Relaxed structures from a DFT study of V on Si's site at the Frank partial of vacancy type in Si (Fd-3m)

They can include metastable forms and reference structures, such as a clean host or a free molecule. Learned potentials proposed many of the starting structures, and made any amorphous part.

The defect in the dipole's cell (Si615V, charge +1, net moment 2 μB), relaxed in r2SCAN:
616
Lattice="21.269 -20.057 -2.2998 19.0102 20.057 1.6686 0 0 15.3992" pbc="T T T"
Si 34.028 -6.046 -0.571
Si 34.031 -3.649 -0.585
Si 29.564 -3.174 -0.572
Si 36.266 -2.79 -0.599
Si 31.85 -7.046 -0.535
Si 22.994 -13.388 -0.358
Si 23.023 -11.036 -0.365
Si 29.712 -10.595 -0.444
Si 25.252 -10.169 -0.397
Si 25.282 -7.812 -0.401
Si 20.732 -7.303 -0.363
Si 27.472 -6.818 -0.44
Si 20.72 -4.996 -0.366
Si 27.489 -4.447 -0.422
Si 16.342 -4.168 -0.351
Si 22.919 -4.226 -0.378
Si 18.611 -1.137 -0.382
Si 18.432 -17.278 -0.323
Si 20.707 -16.526 -0.336
Si 20.737 -14.175 -0.334
Si 16.182 -13.32 -0.293
Si 16.195 -10.957 -0.29
Si 18.477 -10.343 -0.327
Si 18.492 -8.023 -0.339
Si 14.019 -6.878 -0.294
Si 14.036 -4.543 -0.334
Si 22.755 -1.945 -0.329
Si 24.865 -1.134 -0.26
Si 11.76 -9.711 -0.19
Si 11.728 -7.322 -0.161
Si 24.744 1.139 -0.208
Si 7.358 -6.052 -0.081
Si 7.39 -3.634 -0.039
Si 9.661 -2.884 -0.046
Si 0.564 0.391 0.033
Si 2.815 -0.382 0.05
Si 7.313 0.44 0.133
Si 26.97 1.518 0.051
Si 9.55 -0.347 0.243
Si 30.682 0.442 1.186
Si 32.886 -2.88 1.346
Si 13.186 -1.365 1.268
Si 32.892 -0.444 1.295
Si 39.694 -0.381 1.318
Si 37.443 0.394 1.303
Si 30.705 -6.316 1.395
Si 30.707 -3.88 1.37
Si 15.465 -1.137 1.421
Si 30.587 2.972 1.393
Si 32.879 3.67 1.385
Si 32.914 6.088 1.42
Si 26.368 -13.257 1.539
Si 26.394 -10.881 1.526
Si 28.574 -9.881 1.487
Si 28.605 -7.492 1.483
Si 24.115 -7.156 1.53
Si 24.106 -4.833 1.537
Si 26.276 -3.874 1.499
V 28.199 -0.051 1.469
Si 15.443 1.129 1.521
Si 28.552 7.359 1.497
Si 28.521 9.746 1.523
Si 21.858 -17.287 1.586
Si 24.117 -16.49 1.575
Si 17.315 -14.124 1.624
Si 24.139 -14.127 1.565
Si 19.592 -13.425 1.596
Si 19.619 -11.086 1.593
Si 21.872 -10.323 1.564
Si 15.111 -10.09 1.644
Si 21.89 -7.992 1.558
Si 15.107 -7.746 1.626
Si 17.398 -7.239 1.59
Si 17.42 -4.94 1.574
Si 19.64 -4.227 1.566
Si 12.966 -3.652 1.59
Si 19.63 -1.92 1.552
Si 26.22 -1.562 1.575
Si 21.778 -1.155 1.605
Si 17.554 1.947 1.592
Si 23.961 4.181 1.638
Si 26.264 4.578 1.647
Si 26.262 6.912 1.614
Si 21.79 8.036 1.647
Si 21.801 10.357 1.648
Si 24.081 10.98 1.616
Si 24.093 13.343 1.628
Si 12.836 -10.639 1.719
Si 21.725 1.148 1.664
Si 17.364 4.226 1.671
Si 12.776 4.419 1.736
Si 19.564 5.002 1.657
Si 19.551 7.31 1.669
Si 14.992 7.805 1.712
Si 15.022 10.166 1.719
Si 17.25 11.04 1.688
Si 17.277 13.394 1.691
Si 19.533 14.184 1.668
Si 19.559 16.536 1.679
Si 21.833 17.291 1.667
Si 8.413 -6.994 1.828
Si 10.658 -6.366 1.789
Si 10.662 -3.947 1.836
Si 23.878 1.904 1.752
Si 12.802 6.798 1.755
Si 10.56 10.603 1.777
Si 3.974 -3.551 1.916
Si 6.245 -2.801 1.903
Si 3.993 2.801 1.95
Si 10.693 3.146 1.933
Si 6.229 3.661 1.938
Si 6.239 6.055 1.912
Si 8.417 7.056 1.879
Si 6.194 -0.388 2.032
Si 3.955 0.407 1.986
Si 10.569 0.68 2.224
Si 12.613 -0.116 3.136
Si 36.275 -2.79 3.246
Si 36.309 -0.395 3.218
Si 34.073 0.409 3.199
Si 31.855 -7.052 3.311
Si 34.032 -6.05 3.276
Si 34.041 -3.654 3.265
Si 29.557 -3.126 3.291
Si 29.664 -0.584 3.26
Si 34.021 2.826 3.296
Si 36.295 3.568 3.277
Si 29.712 -10.596 3.406
Si 27.466 -6.789 3.413
Si 27.481 -4.407 3.415
Si 16.465 -1.898 3.366
Si 14.234 1.584 3.441
Si 29.619 3.997 3.371
Si 29.625 6.41 3.403
Si 31.87 7.03 3.362
Si 18.434 -17.276 3.528
Si 20.709 -16.524 3.514
Si 20.739 -14.173 3.516
Si 22.995 -13.385 3.493
Si 23.025 -11.033 3.485
Si 18.484 -10.336 3.524
Si 25.253 -10.162 3.455
Si 18.502 -8.016 3.511
Si 25.283 -7.803 3.452
Si 20.742 -7.293 3.488
Si 20.739 -4.984 3.487
Si 14.037 -4.543 3.516
Si 16.343 -4.168 3.499
Si 22.942 -4.211 3.474
Si 22.854 -1.923 3.506
Si 18.611 -1.138 3.464
Si 24.992 -1.127 3.514
Si 18.566 1.162 3.52
Si 27.441 1.191 3.545
Si 27.337 3.569 3.529
Si 25.18 7.776 3.54
Si 25.173 10.12 3.533
Si 27.446 10.675 3.466
Si 16.19 -13.315 3.558
Si 16.202 -10.953 3.561
Si 14.02 -6.878 3.557
Si 25.078 1.14 3.589
Si 20.712 1.931 3.577
Si 13.978 3.869 3.636
Si 20.665 4.239 3.574
Si 16.168 4.819 3.606
Si 22.885 4.952 3.564
Si 16.162 7.147 3.628
Si 22.894 7.254 3.565
Si 18.388 7.993 3.599
Si 18.403 10.327 3.606
Si 20.657 11.097 3.579
Si 13.904 13.263 3.647
Si 20.681 13.437 3.587
Si 16.131 14.135 3.62
Si 22.958 14.142 3.561
Si 16.149 16.499 3.62
Si 18.408 17.299 3.607
Si 11.761 -9.711 3.661
Si 11.729 -7.322 3.689
Si 11.665 7.493 3.692
Si 11.7 9.884 3.693
Si 13.879 10.886 3.65
Si 7.357 -6.052 3.769
Si 7.39 -3.634 3.81
Si 9.66 -2.885 3.804
Si 9.558 6.324 3.802
Si 2.815 -0.38 3.9
Si 0.565 0.392 3.882
Si 7.364 2.877 3.866
Si 9.547 3.893 3.851
Si 7.31 0.441 3.983
Si 9.547 -0.347 4.092
Si 13.187 -1.366 5.117
Si 33.026 -0.437 5.124
Si 30.83 0.386 5.097
Si 30.715 -6.321 5.238
Si 30.725 -3.889 5.205
Si 32.91 -2.871 5.19
Si 39.697 -0.38 5.169
Si 37.449 0.395 5.157
Si 32.899 3.669 5.242
Si 28.573 -9.876 5.334
Si 28.607 -7.484 5.328
Si 15.466 -1.138 5.269
Si 30.636 2.927 5.255
Si 32.927 6.086 5.271
Si 28.559 7.361 5.346
Si 21.857 -17.287 5.438
Si 24.116 -16.49 5.426
Si 24.139 -14.126 5.415
Si 19.596 -13.421 5.447
Si 26.368 -13.256 5.389
Si 19.624 -11.081 5.444
Si 26.395 -10.879 5.375
Si 21.877 -10.315 5.415
Si 21.898 -7.981 5.41
Si 17.4 -7.237 5.439
Si 24.124 -7.137 5.385
Si 17.424 -4.937 5.423
Si 24.128 -4.808 5.394
Si 19.646 -4.223 5.413
Si 26.313 -3.852 5.377
Si 12.966 -3.652 5.439
Si 19.655 -1.916 5.383
Si 21.811 -1.155 5.422
Si 15.445 1.128 5.37
Si 17.556 1.946 5.438
Si 26.279 4.526 5.448
Si 26.28 6.873 5.438
Si 28.521 9.747 5.375
Si 17.32 -14.121 5.476
Si 15.112 -10.09 5.493
Si 15.11 -7.745 5.476
Si 26.117 -1.553 5.506
Si 21.811 1.148 5.464
Si 23.99 1.882 5.501
Si 17.366 4.226 5.518
Si 23.974 4.164 5.476
Si 19.568 5.001 5.502
Si 19.551 7.31 5.517
Si 21.791 8.034 5.493
Si 21.802 10.355 5.496
Si 17.249 11.041 5.536
Si 24.082 10.981 5.464
Si 24.093 13.343 5.477
Si 17.277 13.395 5.54
Si 19.533 14.186 5.516
Si 19.559 16.537 5.528
Si 21.833 17.293 5.516
Si 12.838 -10.64 5.568
Si 10.658 -6.366 5.639
Si 12.774 4.42 5.585
Si 12.801 6.799 5.604
Si 14.991 7.806 5.56
Si 15.021 10.167 5.568
Si 10.562 10.599 5.625
Si 8.412 -6.994 5.678
Si 10.661 -3.947 5.686
Si 8.417 7.056 5.729
Si 3.973 -3.549 5.765
Si 6.244 -2.8 5.753
Si 27.741 0.159 5.779
Si 3.953 0.407 5.838
Si 3.992 2.801 5.8
Si 10.692 3.146 5.782
Si 6.228 3.661 5.788
Si 6.239 6.055 5.762
Si 6.193 -0.387 5.883
Si 10.566 0.68 6.073
Si 29.702 -0.672 6.878
Si 12.611 -0.116 6.982
Si 34.035 -6.051 7.128
Si 34.045 -3.656 7.115
Si 29.591 -3.14 7.125
Si 36.28 -2.791 7.099
Si 36.334 -0.396 7.085
Si 34.11 0.408 7.063
Si 36.303 3.572 7.131
Si 31.858 -7.053 7.161
Si 16.479 -1.896 7.208
Si 34.036 2.824 7.151
Si 29.628 3.983 7.209
Si 29.629 6.402 7.247
Si 31.872 7.029 7.211
Si 22.996 -13.384 7.343
Si 23.027 -11.031 7.336
Si 29.712 -10.593 7.254
Si 25.255 -10.159 7.305
Si 25.289 -7.8 7.302
Si 20.738 -7.296 7.338
Si 27.477 -6.793 7.267
Si 20.735 -4.988 7.337
Si 27.509 -4.415 7.279
Si 16.346 -4.165 7.346
Si 22.936 -4.213 7.326
Si 18.629 -1.138 7.299
Si 18.603 1.164 7.345
Si 14.229 1.585 7.285
Si 27.446 10.675 7.314
Si 18.436 -17.276 7.383
Si 20.71 -16.523 7.367
Si 20.74 -14.172 7.368
Si 16.185 -13.32 7.408
Si 16.199 -10.956 7.411
Si 18.481 -10.339 7.373
Si 18.498 -8.019 7.361
Si 14.021 -6.876 7.406
Si 14.039 -4.541 7.366
Si 22.785 -1.93 7.373
Si 24.895 -1.108 7.425
Si 20.761 1.927 7.383
Si 27.324 3.673 7.403
Si 20.668 4.234 7.416
Si 22.887 4.944 7.4
Si 22.899 7.247 7.406
Si 25.188 7.757 7.369
Si 18.386 7.995 7.446
Si 25.176 10.108 7.373
Si 20.656 11.098 7.425
Si 20.68 13.438 7.435
Si 22.956 14.145 7.408
Si 11.761 -9.71 7.51
Si 11.73 -7.321 7.539
Si 24.873 1.16 7.519
Si 13.978 3.87 7.483
Si 16.167 4.82 7.451
Si 16.161 7.148 7.476
Si 11.666 7.492 7.542
Si 11.701 9.883 7.543
Si 18.402 10.328 7.454
Si 13.88 10.885 7.5
Si 13.905 13.262 7.497
Si 16.132 14.135 7.47
Si 16.152 16.5 7.47
Si 18.409 17.299 7.457
Si 7.357 -6.05 7.617
Si 7.389 -3.633 7.66
Si 9.659 -2.884 7.653
Si 0.562 0.392 7.737
Si 27.15 1.379 7.682
Si 7.365 2.876 7.716
Si 9.548 3.893 7.701
Si 9.559 6.324 7.652
Si 2.812 -0.381 7.753
Si 7.31 0.44 7.834
Si 9.549 -0.347 7.943
Si 32.956 -0.426 8.942
Si 30.72 0.366 8.851
Si 32.908 -2.865 9.036
Si 13.192 -1.365 8.962
Si 39.698 -0.381 9.03
Si 37.451 0.395 9.024
Si 30.717 -6.32 9.087
Si 30.732 -3.889 9.051
Si 15.472 -1.137 9.11
Si 30.617 2.911 9.096
Si 32.885 3.659 9.088
Si 32.921 6.079 9.12
Si 26.368 -13.257 9.239
Si 26.396 -10.88 9.225
Si 28.575 -9.88 9.186
Si 28.612 -7.49 9.18
Si 24.122 -7.138 9.233
Si 24.124 -4.81 9.244
Si 26.311 -3.857 9.223
Si 19.625 -1.919 9.243
Si 15.452 1.129 9.203
Si 28.556 7.358 9.192
Si 28.522 9.746 9.222
Si 21.858 -17.288 9.289
Si 24.117 -16.49 9.276
Si 17.314 -14.125 9.325
Si 24.14 -14.127 9.265
Si 19.592 -13.424 9.296
Si 19.621 -11.084 9.293
Si 21.875 -10.317 9.264
Si 15.109 -10.093 9.342
Si 21.896 -7.983 9.259
Si 15.107 -7.747 9.326
Si 17.397 -7.24 9.288
Si 17.42 -4.941 9.273
Si 19.64 -4.226 9.263
Si 12.967 -3.651 9.288
Si 21.771 -1.15 9.295
Si 21.725 1.152 9.346
Si 17.565 1.947 9.26
Si 23.951 4.188 9.337
Si 26.253 4.571 9.321
Si 19.564 5.001 9.343
Si 26.267 6.906 9.299
Si 21.79 8.034 9.332
Si 21.801 10.355 9.34
Si 24.081 10.982 9.302
Si 24.092 13.344 9.321
Si 12.835 -10.642 9.418
Si 26.08 -1.565 9.372
Si 23.87 1.915 9.43
Si 17.365 4.225 9.362
Si 12.777 4.419 9.435
Si 19.551 7.309 9.361
Si 14.993 7.805 9.411
Si 15.022 10.166 9.419
Si 17.25 11.041 9.386
Si 17.278 13.394 9.391
Si 19.533 14.185 9.367
Si 19.559 16.537 9.379
Si 21.832 17.292 9.367
Si 8.413 -6.992 9.526
Si 10.658 -6.364 9.488
Si 10.662 -3.945 9.535
Si 12.803 6.798 9.454
Si 10.563 10.599 9.475
Si 3.973 -3.552 9.616
Si 6.244 -2.801 9.603
Si 10.695 3.145 9.631
Si 6.228 3.661 9.638
Si 6.239 6.055 9.611
Si 8.417 7.057 9.578
Si 6.192 -0.388 9.734
Si 27.688 0.141 9.7
Si 3.951 0.407 9.69
Si 3.992 2.8 9.65
Si 10.574 0.679 9.924
Si 29.686 -0.67 10.71
Si 12.624 -0.114 10.831
Si 36.272 -2.79 10.95
Si 36.288 -0.394 10.933
Si 34.041 0.404 10.906
Si 31.858 -7.053 11.009
Si 34.032 -6.047 10.978
Si 34.038 -3.65 10.964
Si 29.58 -3.139 10.965
Si 34.018 2.821 11
Si 36.292 3.567 10.981
Si 29.714 -10.599 11.103
Si 27.475 -6.797 11.114
Si 27.504 -4.418 11.127
Si 16.459 -1.898 11.061
Si 14.248 1.585 11.131
Si 29.614 3.982 11.05
Si 29.622 6.402 11.095
Si 31.866 7.026 11.059
Si 18.429 -17.279 11.231
Si 20.705 -16.526 11.216
Si 20.737 -14.175 11.216
Si 22.994 -13.386 11.192
Si 23.025 -11.034 11.185
Si 18.478 -10.342 11.222
Si 25.254 -10.162 11.154
Si 18.495 -8.022 11.211
Si 25.287 -7.803 11.151
Si 20.735 -7.299 11.187
Si 20.729 -4.992 11.186
Si 14.034 -4.544 11.215
Si 16.34 -4.168 11.195
Si 22.93 -4.217 11.176
Si 22.765 -1.935 11.231
Si 18.602 -1.137 11.156
Si 18.541 1.164 11.201
Si 20.678 1.938 11.247
Si 25.17 7.793 11.218
Si 25.169 10.132 11.221
Si 27.445 10.678 11.161
Si 16.179 -13.323 11.257
Si 16.195 -10.96 11.26
Si 14.018 -6.878 11.255
Si 24.874 -1.111 11.293
Si 27.31 3.687 11.255
Si 13.982 3.868 11.333
Si 20.649 4.245 11.268
Si 16.171 4.817 11.301
Si 22.863 4.969 11.254
Si 16.164 7.145 11.325
Si 22.885 7.267 11.258
Si 18.39 7.991 11.295
Si 18.404 10.325 11.304
Si 20.658 11.095 11.275
Si 13.906 13.262 11.349
Si 20.681 13.435 11.285
Si 16.132 14.135 11.322
Si 22.958 14.14 11.258
Si 16.151 16.499 11.323
Si 18.409 17.298 11.31
Si 11.759 -9.71 11.358
Si 11.728 -7.322 11.388
Si 24.845 1.157 11.39
Si 11.666 7.492 11.392
Si 11.702 9.882 11.393
Si 13.881 10.884 11.351
Si 7.357 -6.051 11.468
Si 7.39 -3.634 11.51
Si 9.661 -2.884 11.503
Si 9.549 3.892 11.55
Si 9.56 6.323 11.5
Si 2.813 -0.382 11.606
Si 0.562 0.391 11.593
Si 27.122 1.397 11.58
Si 7.366 2.876 11.565
Si 7.313 0.44 11.682
Si 9.551 -0.347 11.791
Si 30.646 0.375 12.716
Si 13.189 -1.363 12.816
Si 32.899 -0.426 12.811
Si 30.713 -6.323 12.936
Si 30.721 -3.891 12.897
Si 32.894 -2.866 12.888
Si 39.679 -0.381 12.878
Si 37.421 0.393 12.87
Si 30.595 2.92 12.948
Si 32.872 3.655 12.938
Si 28.576 -9.886 13.032
Si 28.611 -7.498 13.025
Si 15.468 -1.137 12.97
Si 32.913 6.076 12.97
Si 28.548 7.364 13.038
Si 21.857 -17.288 13.136
Si 24.117 -16.491 13.124
Si 24.139 -14.128 13.114
Si 19.59 -13.426 13.145
Si 26.368 -13.259 13.087
Si 19.619 -11.086 13.142
Si 26.395 -10.884 13.073
Si 21.873 -10.319 13.113
Si 21.894 -7.986 13.108
Si 17.393 -7.243 13.138
Si 24.12 -7.142 13.081
Si 17.413 -4.944 13.122
Si 24.12 -4.814 13.092
Si 19.632 -4.229 13.111
Si 26.309 -3.863 13.073
Si 12.967 -3.65 13.138
Si 19.609 -1.922 13.093
Si 21.75 -1.151 13.146
Si 15.445 1.129 13.069
Si 17.555 1.948 13.137
Si 26.223 4.621 13.144
Si 26.252 6.942 13.136
Si 28.52 9.75 13.07
Si 17.311 -14.127 13.174
Si 15.105 -10.095 13.192
Si 15.103 -7.749 13.175
Si 26.073 -1.57 13.225
Si 21.667 1.151 13.183
Si 17.363 4.226 13.219
Si 23.929 4.202 13.18
Si 19.562 5.003 13.204
Si 19.55 7.311 13.217
Si 21.788 8.038 13.193
Si 21.8 10.358 13.196
Si 17.251 11.039 13.237
Si 24.081 10.982 13.162
Si 24.093 13.343 13.176
Si 17.277 13.393 13.242
Si 19.533 14.183 13.217
Si 19.559 16.535 13.23
Si 21.832 17.29 13.218
Si 12.831 -10.643 13.266
Si 10.658 -6.365 13.338
Si 23.795 1.932 13.259
Si 12.778 4.418 13.284
Si 12.803 6.798 13.304
Si 14.994 7.804 13.261
Si 15.022 10.165 13.269
Si 10.563 10.598 13.325
Si 8.413 -6.994 13.377
Si 10.662 -3.946 13.385
Si 8.419 7.053 13.427
Si 3.974 -3.552 13.466
Si 6.246 -2.802 13.452
Si 3.958 0.406 13.538
Si 3.994 2.8 13.499
Si 10.694 3.146 13.481
Si 6.23 3.66 13.487
Si 6.24 6.054 13.46
Si 6.197 -0.388 13.583
Si 27.616 0.179 13.635
Si 10.569 0.68 13.773
Si 29.628 -0.701 14.61
Si 12.614 -0.116 14.684
Si 36.268 -0.395 14.788
Si 34.007 0.4 14.768
Si 34.01 2.82 14.849
Si 36.288 3.565 14.829
Si 16.465 -1.898 14.918
Si 29.583 3.991 14.891
Si 29.61 6.407 14.942
Si 31.859 7.025 14.907
Si 14.234 1.584 14.989
Si 27.445 10.675 15.014
Si 18.561 1.164 15.07
Si 20.706 1.934 15.128
Si 27.265 3.762 15.067
Si 20.656 4.241 15.126
Si 22.872 4.961 15.12
Si 22.89 7.261 15.116
Si 25.177 7.778 15.087
Si 18.388 7.993 15.149
Si 25.171 10.122 15.081
Si 20.657 11.096 15.128
Si 20.681 13.436 15.136
Si 22.958 14.141 15.11
Si 13.979 3.869 15.185
Si 16.168 4.818 15.156
Si 16.162 7.146 15.178
Si 11.666 7.493 15.242
Si 11.7 9.884 15.245
Si 18.404 10.326 15.156
Si 13.879 10.886 15.201
Si 13.902 13.264 15.199
Si 16.13 14.135 15.171
Si 16.146 16.5 15.173
Si 18.405 17.298 15.16
Si 7.366 2.876 15.415
Si 9.549 3.893 15.4
Si 9.56 6.324 15.352
